PBEsol+DMFT predicts that W3VSe5Te3 (space group P3m1, trigonal) has a largest long-lived d-shell local moment in the paramagnetic state of 1.102 μ_B, a largest unscreened (instantaneous) d-shell local moment of 2.171 μ_B and an effective mass enhancement of 1.725. PBEsol+DMFT predicts that MoW2Se6 (space group P-6m2, hexagonal) has a largest long-lived d-shell local moment in the paramagnetic state of 0.064 μ_B and a largest unscreened (instantaneous) d-shell local moment of 1.748 μ_B.